First-principles data

CaPb2O2Cl2, sheet / TASK / electron affinity: 1.7 eV
BeP2 in P41212, (001) surface, 17.0 Å film / HSE06 hybrid DFT / electron affinity: 3.8 eV
Mg2CdZn2Se5 in I-4m2, (100) surface, 6.2 Å film / HISS / electron affinity: 3.4 eV
monoclinic aluminum niobate, (110) surface, film thickness 7.2 Å / r2SCAN meta-GGA / electron affinity: 3.3 eV